According to r²SCAN+rVV10, SiHCl3 on free-standing monolayer MoS2 with 1/16 of the top-layer S atoms removed (molecular adsorption, coverage 0.72 nm⁻²) has a shortest nonbonded distance from adsorbate Cl to surface S of 3.71 Å, a largest change in Si-Cl bond length on adsorption of 0.004 Å and a largest change in Si-H bond length on adsorption of 0.000 Å.